We ran HSE06 on r2SCAN geometries on an In atom (bonded to 5 O; 3.88 Å from the defect) at interstitial H (charge -1; as H on metal; nearest metals Ga at 1.6 Å, Zn at 1.8 Å, Zn at 2.9 Å, Ga at 3.1 Å and Zn at 3.5 Å) in a-InGaZnO4 (remark: such values missed their lab check, which had only other elements; a learned potential made the glass; usually not the lowest form at this charge; includes a lasting rearrangement of the glass) and found that its C_Q(¹¹⁵In) is 263 MHz.